1. Sr2SbVO6 [Amm2]: r2SCAN net magnetic moment μ 0.08 μ_B/atom